Calculations on NaPb4LaSe6 [I41/amd] with r2SCAN yield a net magnetization of 0.00 μB per atom.